Computed values

Task: estimate the RPBE result for S at the asymmetric 82° grain boundary (-1 3 -2)/(-1 0 1) in C54 TiSi2 (lowest arrangement found, 4.97 solute atoms per nm², with a the shortest axis and c the longest) (remark: not checked against measurements; the solute changed the boundary's structure; a lower structure may exist).
Answer: total segregation energy divided by the number of solute atoms (from the most stable site in bulk TiSi2, negative if bound) -3.00 eV